Q: What does r2SCAN+rVV10 with HSE06 band edges give for Pnma CaMnO3(010) on Pm-3m SrMnO3(100)?
A: The valence band discontinuity ΔE_v (positive if higher in the film) is -0.236 eV and the conduction band discontinuity ΔE_c (positive if higher in the film) is -0.276 eV.

Task: estimate the r2SCAN+rVV10 with HSE06 band edges result for the CaF2 (110)/SrTiO3 (100) heterojunction, lattice match 4.
Answer: valence band discontinuity ΔE_v (positive if higher in the film) -3.15 eV and conduction band discontinuity ΔE_c (positive if higher in the film) 3.00 eV

Task: estimate the r2SCAN+rVV10 with HSE06 band edges result for the WO3 (001)/BiOF (001) heterojunction.
Answer: valence band discontinuity ΔE_v (positive if higher in the film) -1.46 eV and conduction band discontinuity ΔE_c (positive if higher in the film) -4.00 eV

Task: estimate the r2SCAN+rVV10 with HSE06 band edges result for the Cs2HgO2 (110)/SiGe (110) heterojunction.
Answer: valence band discontinuity ΔE_v (positive if higher in the film) -2.25 eV and conduction band discontinuity ΔE_c (positive if higher in the film) 0.145 eV

Task: estimate the r2SCAN+rVV10 with HSE06 band edges result for the cubic CuI (111)A/B (10-11) heterojunction.
Answer: valence band discontinuity ΔE_v (positive if higher in the film) -1.05 eV and conduction band discontinuity ΔE_c (positive if higher in the film) -0.544 eV

Task: estimate the r2SCAN+rVV10 with HSE06 band edges result for the GaS (0001)/SrMg2Bi2 (0001) heterojunction.
Answer: valence band discontinuity ΔE_v (positive if higher in the film) -2.56 eV and conduction band discontinuity ΔE_c (positive if higher in the film) -0.852 eV

Q: What does r2SCAN+rVV10 with HSE06 band edges give for the NaF (100)/GeF2 (011) heterojunction?
A: The valence band discontinuity ΔE_v (positive if higher in the film) is -1.54 eV and the conduction band discontinuity ΔE_c (positive if higher in the film) is 2.16 eV.

Q: What does r2SCAN+rVV10 with HSE06 band edges give for the LiF (100)/AlAs (110) heterojunction, lattice match 2?
A: The valence band discontinuity ΔE_v (positive if higher in the film) is -6.30 eV and the conduction band discontinuity ΔE_c (positive if higher in the film) is 3.57 eV.

Q: What does r2SCAN+rVV10 with HSE06 band edges give for the CdF2 (111)/ScPO4 (100) heterojunction?
A: The valence band discontinuity ΔE_v (positive if higher in the film) is -0.746 eV and the conduction band discontinuity ΔE_c (positive if higher in the film) is -2.23 eV.

Q: What does r2SCAN+rVV10 with HSE06 band edges give for the MgF2 (110)/cubic CdSe (110) heterojunction?
A: The valence band discontinuity ΔE_v (positive if higher in the film) is -5.17 eV and the conduction band discontinuity ΔE_c (positive if higher in the film) is 3.07 eV.

Q: What does r2SCAN+rVV10 with HSE06 band edges give for the Mg2Ge (111)/CaO2 (001) heterojunction?
A: The valence band discontinuity ΔE_v (positive if higher in the film) is 3.52 eV and the conduction band discontinuity ΔE_c (positive if higher in the film) is -1.17 eV.

Q: What does r2SCAN+rVV10 with HSE06 band edges give for the Na2S (110)/KCl (100) heterojunction, lattice match 2?
A: The valence band discontinuity ΔE_v (positive if higher in the film) is 1.89 eV and the conduction band discontinuity ΔE_c (positive if higher in the film) is -1.12 eV.

Task: estimate the r2SCAN+rVV10 with HSE06 band edges result for the MgSb2O6 (100)/BaS3 (001) heterojunction.
Answer: valence band discontinuity ΔE_v (positive if higher in the film) -2.72 eV and conduction band discontinuity ΔE_c (positive if higher in the film) -1.90 eV

Task: estimate the r2SCAN+rVV10 with HSE06 band edges result for Fd-3m Si(111) on P-3m1 CaMg2N2(0001).
Answer: valence band discontinuity ΔE_v (positive if higher in the film) 0.396 eV and conduction band discontinuity ΔE_c (positive if higher in the film) -1.79 eV

Task: estimate the r2SCAN+rVV10 with HSE06 band edges result for Pnnm CaCl2(110) on R-3m KErS2(10-14) (remark: 4f levels left out).
Answer: valence band discontinuity ΔE_v (positive if higher in the film) -1.98 eV and conduction band discontinuity ΔE_c (positive if higher in the film) 1.87 eV

Q: What does r2SCAN+rVV10 with HSE06 band edges give for the Te (10-10)/YF3 (010) heterojunction?
A: The valence band discontinuity ΔE_v (positive if higher in the film) is 5.99 eV and the conduction band discontinuity ΔE_c (positive if higher in the film) is -3.91 eV.

Q: What does r2SCAN+rVV10 with HSE06 band edges give for Fm-3m MgO(100) on I-42d MgGeP2(101)?
A: The valence band discontinuity ΔE_v (positive if higher in the film) is -2.43 eV and the conduction band discontinuity ΔE_c (positive if higher in the film) is 2.18 eV.

Task: estimate the r2SCAN+rVV10 with HSE06 band edges result for the MgGeN2 (010)/TiO2 (112) (I41/amd) heterojunction.
Answer: valence band discontinuity ΔE_v (positive if higher in the film) 0.553 eV and conduction band discontinuity ΔE_c (positive if higher in the film) 1.13 eV

Task: estimate the r2SCAN+rVV10 with HSE06 band edges result for the SnO2 (110)/Ag2GeS3 (110) heterojunction, lattice match 2.
Answer: valence band discontinuity ΔE_v (positive if higher in the film) -2.53 eV and conduction band discontinuity ΔE_c (positive if higher in the film) -1.30 eV

Task: estimate the r2SCAN+rVV10 with HSE06 band edges result for the YAlO3 (100)/La2Zr2O7 (110) heterojunction, lattice match 2.
Answer: valence band discontinuity ΔE_v (positive if higher in the film) -0.916 eV and conduction band discontinuity ΔE_c (positive if higher in the film) 0.893 eV

Q: What does r2SCAN+rVV10 with HSE06 band edges give for the hexagonal CdS (11-20)/Ba2ZrS4 (001) heterojunction?
A: The valence band discontinuity ΔE_v (positive if higher in the film) is 0.279 eV and the conduction band discontinuity ΔE_c (positive if higher in the film) is 1.11 eV.

Task: estimate the r2SCAN+rVV10 with HSE06 band edges result for the CaCO3 (10-14)/SeO2 (100) heterojunction.
Answer: valence band discontinuity ΔE_v (positive if higher in the film) 1.45 eV and conduction band discontinuity ΔE_c (positive if higher in the film) 3.57 eV

Q: What does r2SCAN+rVV10 with HSE06 band edges give for the BeF2 (10-11)/CsF (100) heterojunction?
A: The valence band discontinuity ΔE_v (positive if higher in the film) is -4.05 eV and the conduction band discontinuity ΔE_c (positive if higher in the film) is -0.326 eV.

Q: What does r2SCAN+rVV10 with HSE06 band edges give for the Rb2Te (111)/Ba4Ta2O9 (0001) heterojunction?
A: The valence band discontinuity ΔE_v (positive if higher in the film) is 0.681 eV and the conduction band discontinuity ΔE_c (positive if higher in the film) is -2.40 eV.